Calculated properties

Task: estimate the transition-state theory on r²SCAN-D4//PBE0-D3(BJ) result for the gas-phase reaction In(NEt2)3 + NH3 → In(NH2)(NEt2)2 + HNEt2 (remark: not checked against measurements; the saddle lies below the separated products; the reactants first form a complex; the barrier from the reactants' complex may be much higher).
Answer: base-10 logarithm of the per-molecule reaction rate in s⁻¹ at 200 °C and p(co-reactant) = 100 Pa 5.0, base-10 logarithm of the per-molecule reaction rate in s⁻¹ at 300 °C and p(co-reactant) = 100 Pa 4.4 and base-10 logarithm of the per-molecule reaction rate in s⁻¹ at 400 °C and p(co-reactant) = 100 Pa 4.0

Q: What does one-shot HSE06 on r²SCAN+rVV10 orbitals and geometries give for a slab model of the orthorhombic Pca21 HfO2 (010) surface (free-standing, 7 cation layers) (uncapped clean surfaces, c-axis polar) (remark: not checked against measurements; the k-mesh can miss a band edge)?
A: The surface ionization potential on the side where the vacuum level lies higher is 8.18 eV, the ionisation energy I measured to the lower of the slab's two vacuum levels is 7.97 eV, the electron affinity χ on the side with the higher vacuum level is 2.68 eV, the χ (surface with lower E_vac) is 2.47 eV and the theoretical energy gap (counting any surface states) is 5.51 eV.

Task: estimate the HSE06 on r²SCAN geometries result for an H atom (neighbours Ga at 1.58 Å (which has 2 O); nearest O at 2.26 and 2.66 Å) at an O vacancy holding one H (charge 0; as H on metal; the missing O was bonded to 2 Ga; nearest metals Ga at 1.2 Å, Ga at 2.2 Å, Ga at 3.2 Å, Ga at 3.5 Å and Ga at 3.5 Å) in amorphous Ga2O3 (remark: not checked against measurements; a learned potential made the glass; this form is never the stable one in HSE06).
Answer: ¹H isotropic hyperfine coupling constant 284 MHz, smallest-magnitude principal value of the ¹H hyperfine tensor 280 MHz, intermediate-magnitude principal value of the ¹H hyperfine tensor 285 MHz and largest-magnitude principal value of the ¹H hyperfine tensor 287 MHz

Q: What does transition-state theory on ωB97M-V//r²SCAN+rVV10 give for the ligand transfer F* + BCl3 → Cl* + BFCl2, which hands Cl to a top In atom (originally bonded to 6 F; already with 1 Cl in place of as many F) on InF3 surface with (01-12) orientation (1.17 nm^2 surface supercell) (remark: r2SCAN+rVV10 missed its lab check on barriers)?
A: The log10(rate/s⁻¹) per free site, from the gas at 1 Torr and 350 °C is 1.9, the log10 k (k in s⁻¹) at 150 °C, starting from the adsorbed state is 1.1, the log10 k (k in s⁻¹) at 250 °C, starting from the adsorbed state is 3.3 and the log10 k (k in s⁻¹) at 350 °C, starting from the adsorbed state is 4.8.

Task: estimate the rev-vdW-DF2 result for the reaction N2H4* → 2 NH2* on Ru(0001) precovered with 1.9 (Cp) per nm² (1.59 nm² cell).
Answer: N···N distance in the TS, breaking bond 1.80 Å, modulus of the imaginary harmonic frequency of the transition structure on a rigid slab 462 cm^-1, q_Bader(ads) at the TS -0.10 e and zero-point energy contribution to the forward activation barrier -0.09 eV

Q: What does r²SCAN give for interstitial Ir in β-Si3N4 (space group P63/m) (net spin 1 μB at charge -2 and 0 μB at charge -3, in a metastable form at charge -2) (remark: one charge is never the lowest (negative U))?
A: The mass-weighted displacement ΔQ between charge states -2 and -3 is 3.08 amu^½ Å and the maximum atomic displacement between charge states -2 and -3 is 0.26 Å.

Task: estimate the rev-vdW-DF2 result for the Rh(111) surface reaction C4(star, ad) → CCC(ad) + C(ad) (star-C4: three bare carbon atoms around a fourth) (remark: not checked against measurements).
Answer: reaction energy at infinite separation of the adsorbed species -0.65 eV

Q: What does RPBE give for cubic Si (space group Fd-3m, #227) (isobaric, 4 GPa hydrostatic pressure)?
A: The unit-cell parameter a is 5.420 Å.

Q: What does CCSD(T)//ωB97X-D3(BJ) give for the ionizing collision of an electron with a free CF3CH2I molecule producing CH2ICF2 + F⁺ + 2e (parent molecule: 1,1,1-trifluoro-2-iodoethane)?
A: The thermochemical onset at 0 K is 22.54 eV.

Task: estimate the PBEsol ΔSCF on r²SCAN+rVV10 geometries result for an F atom (bonded to B) of intact adsorbed BF3 on amorphous Al2O3 with 7.2 F per nm² (coverage 0.90 per nm²) (remark: not checked against measurements; one small patch, and a learned potential made the glass; the surface is metastable, as it has a lower form; a bond of the surface opens).
Answer: F 1s XPS chemical shift referenced to the F atom bonded to B in the free BF3 molecule -2.14 eV

Task: estimate the RPBE//rev-vdW-DF2 result for the reaction Zn(C2H5)F* → ZnF* + C2H5* on Mo(110).
Answer: activation energy (Ea) relative to the adsorbed reactant state 0.06 eV and transition-state energy relative to the gas-phase reactant -0.48 eV

Task: estimate the r²SCAN on r²SCAN+rVV10 geometries result for the reaction Si-O + HF → Si-F + H-O of one molecule with one Si-O bond in low-k organosilicate glass (SiCOH) with a 1:3 CH3:Si ratio (Si30C10O55H30 supercell) (local geometry of one site selected for a low transition state: Si–O 1.63 Å, Si–O–Si 127°, 4 O nearest neighbours at the attacked Si, 2 Si at the leaving O) (remark: not checked against measurements; the glass is a bond-switching model).
Answer: energy of the unreacted molecule adjacent to the bond vs. the isolated molecule and guest-free glass -0.45 eV

Task: estimate the ωB97M-V//ωB97X-D3(BJ) result for the gas-phase oxidative addition Rh(C2H4)Cp + H2 → RhH2(C2H4)Cp.
Answer: Eckart-barrier tunneling enhancement factor at the highest saddle point at 100 °C 1, Eckart-barrier tunneling enhancement factor at the highest saddle point at 200 °C 1, Eckart-barrier tunneling enhancement factor at the highest saddle point at 300 °C 1 and Eckart-barrier tunneling enhancement factor at the highest saddle point at 400 °C 1

Q: What does binary-encounter-Bethe (BEB) theory on Hartree-Fock orbitals with an ωB97M-V threshold give for gaseous TaCl(OH) (name: chloro(hydroxo)tantalum) (remark: not checked against measurements; Hartree-Fock's electronic state may differ from DFT's; a ground state's spin is unsure)?
A: The rate coefficient for ionization by electron impact (Maxwell–Boltzmann distribution, k_BT_e = 2 eV) is 6.9e-16 m³/s, the rate coefficient for ionization by electron impact (Maxwell–Boltzmann distribution, k_BT_e = 3 eV) is 4e-15 m³/s, the rate coefficient for ionization by electron impact (Maxwell–Boltzmann distribution, k_BT_e = 5 eV) is 2e-14 m³/s and the rate coefficient for ionization by electron impact (Maxwell–Boltzmann distribution, k_BT_e = 10 eV) is 8.5e-14 m³/s.

Task: estimate the ωB97M-V//ωB97X-D3(BJ) result for gaseous Si(O)HMe (name: hydrido(methyl)oxosilicon).
Answer: Si 3p AO contribution to the excess-electron MO (optimized anion) 45 %, O 2p AO contribution to the excess-electron MO (optimized anion) 20 %, Si 3s AO contribution to the excess-electron MO (optimized anion) 13 %, H 1s AO contribution to the excess-electron MO (optimized anion) 8 %, fraction of the excess-electron orbital not spanned by the occupied free-atom shells at the anion equilibrium geometry 10 % and root-mean-square (RMS) radius of the orbital occupied by the extra electron in the geometry-optimized anion 1.9 Å

Task: estimate the transition-state theory on RPBE//r²SCAN+rVV10 result for the etch step (*O)3SiF + HF(g) + MeOH(g) → (*O)2SiF2 + *OH + CH3OH(g) (HF breaking the Si-O back bond, with MeOH as the proton's relay) on hydroxylated (101) face of α-cristobalite (SiO2) bearing 4.9 Q³ silanols per nm² (supercell cross-section 1.63 nm²) (remark: r2SCAN+rVV10 missed its lab check on barriers; the products lie above the transition state).
Answer: log₁₀ of the surface reaction rate constant k (s⁻¹) from the adsorbed state at 25 °C -22.5, log₁₀ of the surface reaction rate constant k (s⁻¹) from the adsorbed state at 250 °C -7.8 and log₁₀ of the surface reaction rate constant k (s⁻¹) from the adsorbed state at 600 °C 0.1

Task: estimate the r²SCAN+rVV10 result for HNMe2 adsorbed on TiN(111), with a full layer of O in the places of the next N, and H on one O in three (undissociated, 1.08 molecules/nm²) (remark: an idealized termination; at best metastable, as a reacted form is lower in r2SCAN+rVV10).
Answer: Bader net charge on the adsorbed molecule or its fragments 0.18 e and work function shift upon adsorption -1.17 eV

Task: estimate the r²SCAN+rVV10 result for Hf0.5Zr0.5O2 in the polar orthorhombic phase (space group Pca2_1, No. 29) with uncompensated V_O on 3.12% of O sites ((111) film, biaxial strain ε = -2%, one quasi-random cation arrangement in a Hf16Zr16O62 cell) (remark: not checked against measurements).
Answer: mean static k value at fixed strain 21.8, low-frequency dielectric constant along the growth direction at constant strain 23.0, mean optical dielectric constant 5.31, static dielectric constant along the long a axis at fixed strain 19.3, ε22^S (static) 23.0 and κ along the polar axis c (static, fixed strain) 23.1

Task: estimate the ωB97M(2)//PBE0-D3(BJ) result for the gas-phase reaction [Mg(iPr)2]2 → 2 Mg(iPr)2 (remark: not checked against measurements).
Answer: 298 K dissociation enthalpy 105.4 kJ mol⁻¹

Task: estimate the PBEsol result for wz-AlN:Mg,Ti with 16.7% Mg and 16.7% Ti as percentages of all cation sites ((0001) film, εxx = εyy = 0%, single SQS cell (Al32Mg8Ti8N48), single ferroelectric domain) (remark: the same calculation in r2SCAN+rVV10 missed its lab check).
Answer: d33,f along the film normal 8.44 pm/V

Task: estimate the PBE0-D3(BJ)//ωB97X-D3(BJ) result for the gas-phase dissociative ionization e⁻ + Si3Cl8 → Si(SiCl3)Cl2⁺ + SiCl3 + 2 e⁻ (parent molecule: octachlorotrisilane) (remark: not checked against measurements).
Answer: thermochemical onset at 0 K 10.72 eV

Task: estimate the r²SCAN+rVV10 result for the reaction Si-O + H2O → Si-OH + H-O of one molecule with one Si-O bond in organosilicate glass (SiCOH) with CH2 as a quarter of its bridges (modelled as Si32C16O48H32) (at one 1.63 Å bond picked as typical, with the attacked Si bonded to 2 O and 2 C, and the leaving O to 2 Si at an angle of 145° to the bond, with the molecule beside it, before it reacts) (remark: the glass is a bond-switching model).
Answer: net atomic charge on the attacked Si (Bader) 3.04 e, AIM charge on the departing oxygen atom -1.64 e, AIM charge on the oxygen atom from the reactant molecule -1.25 e and q_Bader(transferred H) 0.61 e

Task: estimate the ωB97M-V//ωB97X-D3(BJ) result for the formation of the YFCl⁺/Cl⁻ ion pair in electron collisions with free YFCl2 molecules (remark: not checked against measurements).
Answer: thermochemical onset at 0 K 8.24 eV

Task: estimate the ωB97M-V//ωB97X-D3(BJ) result for gaseous CrOCl (name: chlorooxochromium) (remark: spin-contaminated).
Answer: Cr(3d) character of the hole left by vertical ionisation 41 %, O(2p) character of the hole left by vertical ionisation 28 %, Cr(4s) character of the hole left by vertical ionisation 22 %, share of the vertical-ionization hole orbital not accounted for by the isolated atoms' occupied shells 6 % and r.m.s. radius of the orbital that loses an electron on vertical ionisation 1.4 Å

Task: estimate the r²SCAN result for an O atom (bonded to 1 In, 1 Ga and 1 Zn; to 1 In, 1 Ga and 2 Zn without the defect; 3.96 Å from the defect) at interstitial H (charge -1; as H on metal; nearest metals Ga at 1.6 Å, Ga at 1.7 Å, Ga at 2.9 Å, Ga at 3.1 Å and Ga at 3.2 Å) in amorphous In-Ga-Zn-O (In:Ga:Zn = 1:4:1) (remark: such values missed their lab check; a learned potential made the glass; usually not the lowest form at this charge).
Answer: ¹⁷O QCC (C_Q) 6.46 MHz and asymmetry ηQ of the quadrupole coupling tensor 0.41

Q: What does LAK on r²SCAN geometries give for an In atom (bonded to 5 O; to 6 O without the defect; 2.42 Å from the defect) at an O vacancy (charge 0; the missing O was bonded to 1 In, 2 Ga and 1 Zn; nearest metals Zn at 1.5 Å, Ga at 1.7 Å, Ga at 2.3 Å, In at 2.4 Å and Ga at 3.7 Å) in low-density a-InGaZnO4 (ρ = 5.53 g/cm³) (remark: such values missed their lab check, which had only other elements; a learned potential made the glass)?
A: The QCC C_Q for In-115 is -238 MHz.

Q: What does rev-vdW-DF2 give for subsurface interstitial S under the Al/Sc-terminated Al3Sc(111) surface (1.1 S atoms/nm², most stable site 2.15 to 4.3 Å deep) (remark: this method missed its lab check on pure metals; metastable, as a structure with a displaced host atom lies over 1 eV lower)?
A: The absorption energy (S referenced to gas-phase H2S − H2, negative = exothermic) is 1.17 eV and the energy relative to adsorbed S is 3.40 eV.

Q: What does r²SCAN give for cleavage through a sheet of Cd on Cu sites in the (111) plane of Cu (space group Fm-3m) (4.52 Cd per nm² or 1 per 4 primitive cells of the plane, neutral cell, cut between atomic planes 2.06 Å apart)?
A: The rigid-body separation energy E_sep at a crack opening of 0.25 Å is 0.240 J/m², the rigid-body separation energy E_sep at a crack opening of 0.45 Å is 0.594 J/m², the rigid-body separation energy E_sep at a crack opening of 0.65 Å is 0.964 J/m², the rigid-body separation energy E_sep at a crack opening of 0.9 Å is 1.378 J/m², the rigid-body separation energy E_sep at a crack opening of 1.4 Å is 1.974 J/m² and the rigid-body separation energy E_sep at a crack opening of 2.2 Å is 2.445 J/m².

Q: What does PBE0-D3(BJ)//ωB97X-D3(BJ) give for gaseous GaMe2(tBu) (name: (tert-butyl)dimethylgallium) (remark: not checked against measurements)?
A: The adiabatic ionization potential is 7.33 eV.

Q: What does PW6B95-D3(BJ)//ωB97X-D3(BJ) give for the product complex of the gas-phase silylation Co(acac)2 + SiH4 → Co(SiH3)(acac) + Hacac (quartet; Hacac: acetylacetone (enol), acac: acetylacetonate) (remark: not checked against measurements)?
A: The enthalpy at 298 K with respect to the infinitely separated reactants is 93.4 kJ mol⁻¹.

Q: What does HSE06 on r²SCAN geometries give for a Zn atom (bonded to 5 O; to 4 O without the defect; 2.57 Å from the defect) at interstitial H (charge +1; as a hydroxyl; nearest metals Zn at 2.3 Å, Zn at 2.4 Å, Zn at 2.5 Å, Zn at 2.6 Å and In at 2.7 Å) in amorphous In-Ga-Zn-O (In:Ga:Zn = 1:1:4) (remark: such values missed their lab check; a learned potential made the glass)?
A: The ⁶⁷Zn quadrupolar coupling constant C_Q is 20.1 MHz.

Q: What does transition-state theory on rev-vdW-DF2//r²SCAN+rVV10 give for the reaction Ru(tmm)(CO)3 → C7H5O3Ru* + H* (by C-H scission, and then H2O leaves to the gas; Ru(tmm)(CO)3 = tricarbonyl(trimethylenemethane)ruthenium) at a full inhibitor layer of acetylacetone (enol) (bound by Hacac + OH* → C5H7O2* + H2O; 2.8 per nm²), less one molecule per cell, on w-CoO(0001) with a bridging OH density of 5.7 × 10¹⁴ cm⁻² (Co native oxide model) (10 Pa gas pressure, 1.40 nm² cell) (remark: not checked against measurements; other bonds change too; this method nearly closes the oxide's gap; with estimated vibrations)?
A: The Arrhenius activation energy of the gaseous product's desorption step, 250 °C is 0.67 eV and the log10(k_des/s⁻¹) of the gaseous product at 250 °C is 10.3.